Calculated properties

LiCdAsS4 (I-4) / r2SCAN+rVV10 shifted to the HSE06 gap / direct absorption onset at α = 1 μm⁻¹ 3.53 eV / calculated energy difference ΔE (absorption onset minus band gap) 0.31 eV / direct absorption onset at α = 10 μm⁻¹ 3.86 eV / absorption coefficient at 589 nm from direct transitions 0.00 per μm / limiting efficiency of a 0.5-micrometre-thick solar cell based on the direct absorption spectrum 1.1 %
NaMoSbO<sub>5</sub> (P2<sub>1</sub>/c) / r2SCAN shifted to the HSE06 gap / direct absorption onset at α = 1 μm⁻¹ 4.50 eV / calculated energy difference ΔE (absorption onset minus band gap) 0.13 eV / direct absorption onset at α = 10 μm⁻¹ 4.51 eV / absorption coefficient at 589 nm from direct transitions 0.00 per μm / limiting efficiency of a 0.5-micrometre-thick solar cell based on the direct absorption spectrum 0.0 %
Na<sub>5</sub>TaS<sub>4</sub>Br<sub>2</sub> (Amm2) / r2SCAN+rVV10 shifted to the HSE06 gap / direct absorption onset at α = 1 μm⁻¹ 3.65 eV / calculated energy difference ΔE (absorption onset minus band gap) 0.03 eV / direct absorption onset at α = 10 μm⁻¹ 4.04 eV / absorption coefficient at 589 nm from direct transitions 0.00 per μm / limiting efficiency of a 0.5-micrometre-thick solar cell based on the direct absorption spectrum 0.7 %
rubidium thallium cerium fluoride (RbTlCeF<sub>6</sub>) (P4<sub>2</sub>nm) / r2SCAN shifted to the HSE06 gap / direct absorption onset at α = 1 μm⁻¹ 3.84 eV / calculated energy difference ΔE (absorption onset minus band gap) 0.23 eV / direct absorption onset at α = 10 μm⁻¹ 3.94 eV / absorption coefficient at 589 nm from direct transitions 0.00 per μm / limiting efficiency of a 0.5-micrometre-thick solar cell based on the direct absorption spectrum 0.3 %
C<sub>5</sub>H<sub>6</sub>OS<sub>2</sub> (P2<sub>1</sub>/c) / r2SCAN+rVV10 shifted to the HSE06 gap / direct absorption onset at α = 1 μm⁻¹ 4.27 eV / calculated energy difference ΔE (absorption onset minus band gap) 0.08 eV / direct absorption onset at α = 10 μm⁻¹ 4.36 eV / absorption coefficient at 589 nm from direct transitions 0.00 per μm / limiting efficiency of a 0.5-micrometre-thick solar cell based on the direct absorption spectrum 0.0 %
Cs<sub>2</sub>RbIF<sub>6</sub> (P-1) / r2SCAN shifted to the HSE06 gap / direct absorption onset at α = 1 μm⁻¹ 5.07 eV / calculated energy difference ΔE (absorption onset minus band gap) 0.18 eV / direct absorption onset at α = 10 μm⁻¹ 6.88 eV / absorption coefficient at 589 nm from direct transitions 0.00 per μm / limiting efficiency of a 0.5-micrometre-thick solar cell based on the direct absorption spectrum 0.0 %
manganese tin fluoride (Mn<sub>2</sub>SnF<sub>6</sub>) (P-31m) / r2SCAN+U shifted to the HSE06 gap / direct absorption onset at α = 1 μm⁻¹ 4.88 eV / calculated energy difference ΔE (absorption onset minus band gap) 0.44 eV / direct absorption onset at α = 10 μm⁻¹ 5.19 eV / absorption coefficient at 589 nm from direct transitions 0.00 per μm / limiting efficiency of a 0.5-micrometre-thick solar cell based on the direct absorption spectrum 0.0 %
cesium sodium cobalt chloride (CsNaCoCl<sub>4</sub>) (P2<sub>1</sub>/m) / r2SCAN+U+rVV10 shifted to the HSE06 gap / direct absorption onset at α = 1 μm⁻¹ 4.74 eV / calculated energy difference ΔE (absorption onset minus band gap) 0.03 eV / direct absorption onset at α = 10 μm⁻¹ 5.68 eV / absorption coefficient at 589 nm from direct transitions 0.00 per μm / limiting efficiency of a 0.5-micrometre-thick solar cell based on the direct absorption spectrum 0.0 %
Rb<sub>2</sub>TeBr<sub>4</sub>F<sub>2</sub> (C2/m) / r2SCAN+rVV10 shifted to the HSE06 gap / direct absorption onset at α = 1 μm⁻¹ 3.23 eV / calculated energy difference ΔE (absorption onset minus band gap) 0.30 eV / direct absorption onset at α = 10 μm⁻¹ 3.24 eV / absorption coefficient at 589 nm from direct transitions 0.00 per μm / limiting efficiency of a 0.5-micrometre-thick solar cell based on the direct absorption spectrum 2.4 %
sodium magnesium manganese oxide (Na<sub>2</sub>MgMn<sub>2</sub>O<sub>6</sub>) (C2/m) / r2SCAN+U shifted to the HSE06 gap / direct absorption onset at α = 1 μm⁻¹ 4.00 eV / calculated energy difference ΔE (absorption onset minus band gap) 0.19 eV / direct absorption onset at α = 10 μm⁻¹ 4.08 eV / absorption coefficient at 589 nm from direct transitions 0.00 per μm / limiting efficiency of a 0.5-micrometre-thick solar cell based on the direct absorption spectrum 0.0 %
Ca2(BO3)Cl (P21/c) / r2SCAN shifted to the HSE06 gap / direct absorption onset at α = 1 μm⁻¹ 7.07 eV / calculated energy difference ΔE (absorption onset minus band gap) 0.73 eV / direct absorption onset at α = 10 μm⁻¹ 7.80 eV / absorption coefficient at 589 nm from direct transitions 0.00 per μm / limiting efficiency of a 0.5-micrometre-thick solar cell based on the direct absorption spectrum 0.0 %
C<sub>3</sub>H<sub>7</sub>NO<sub>4</sub> (Pna2<sub>1</sub>) / r2SCAN+rVV10 shifted to the HSE06 gap / direct absorption onset at α = 1 μm⁻¹ 5.00 eV / calculated energy difference ΔE (absorption onset minus band gap) 0.08 eV / direct absorption onset at α = 10 μm⁻¹ 5.08 eV / absorption coefficient at 589 nm from direct transitions 0.00 per μm / limiting efficiency of a 0.5-micrometre-thick solar cell based on the direct absorption spectrum 0.0 %